At the DFT (r2SCAN) level, the Se_S^{0} defect (site 1 of 2) in Pb6S2Se3Te [P3m1, no. 156] (36-atom cell) shows an avg. 1NN radial relaxation around the defect (+ outward, − inward) of 0.060 angstrom and a largest displacement magnitude among host-lattice atoms of 0.061 angstrom.
At the DFT (r2SCAN) level, the v_Au^{0} defect in LaAuGa5 [P4/mmm, no. 123] (28-atom cell) shows an avg. 1NN radial relaxation around the defect (+ outward, − inward) of -0.263 angstrom and a largest displacement magnitude among host-lattice atoms of 0.263 angstrom.
At the hybrid DFT (HSE06) level, a neutral O vacancy (next to 3 Si and 1 Zn) in Zn2Si3O8 [C2/m] (39-atom cell) shows an avg. 1NN radial relaxation around the defect (+ outward, − inward) of -0.132 angstrom and a largest displacement magnitude among host-lattice atoms of 0.643 angstrom.
According to DFT (PBEsol), the v_Si^{0} defect in RuCo3Si4 [P4/mmm, no. 123] (32-atom cell) (remark: doubtful: the result may have an error that comes from the set-up or the analysis) has an avg. 1NN radial relaxation around the defect (+ outward, − inward) of 0.003 angstrom.
According to DFT (r2SCAN), the v_Zn^{0} defect in MgTi2Pd4Zn [R-3m, no. 166] (32-atom cell) has an avg. 1NN radial relaxation around the defect (+ outward, − inward) of -0.052 angstrom and a largest displacement magnitude among host-lattice atoms of 0.073 angstrom.
At the hybrid DFT (HSE06) level, the v_Mg^{0} defect (site 2 of 3) in Mg3Sc2SiO8 [Cm, no. 8] (28-atom cell) shows an avg. 1NN radial relaxation around the defect (+ outward, − inward) of 0.109 angstrom and a largest displacement magnitude among host-lattice atoms of 0.191 angstrom.
At the DFT (r2SCAN) level, the v_Zn^{0} defect in gunningite (H2ZnSO5) (36-atom cell) shows an avg. 1NN radial relaxation around the defect (+ outward, − inward) of 0.134 angstrom and a largest displacement magnitude among host-lattice atoms of 0.414 angstrom.
At the DFT (r2SCAN) level, the v_Pt^{0} defect (site 4 of 4) in Sc2MnPt9 [P4/mmm, no. 123] (24-atom cell) shows an avg. 1NN radial relaxation around the defect (+ outward, − inward) of -0.030 angstrom and a largest displacement magnitude among host-lattice atoms of 0.093 angstrom.
According to DFT (r2SCAN), the Va_W^{0} defect (site 2 of 2) in VW4Si10 [Fmmm, no. 69] (45-atom cell) has an avg. 1NN radial relaxation around the defect (+ outward, − inward) of -0.055 angstrom and a largest displacement magnitude among host-lattice atoms of 0.098 angstrom.
According to DFT (r2SCAN), the Va_O^{0} defect (next to 1 V) in VRuMo2O10 [P4, no. 75] (28-atom cell) has an avg. 1NN radial relaxation around the defect (+ outward, − inward) of 0.273 angstrom and a largest displacement magnitude among host-lattice atoms of 0.273 angstrom.
At the DFT (PBEsol) level, the v_S^{0} defect (site 1 of 2) in KAuHgS2 [P-1, no. 2] (30-atom cell) shows an avg. 1NN radial relaxation around the defect (+ outward, − inward) of -0.356 angstrom and a largest displacement magnitude among host-lattice atoms of 0.769 angstrom.
According to DFT (r2SCAN), the v_Nb^{0} defect in Zr2TaNbN4 [P3m1, no. 156] (32-atom cell) has an avg. 1NN radial relaxation around the defect (+ outward, − inward) of 0.080 angstrom and a largest displacement magnitude among host-lattice atoms of 0.094 angstrom.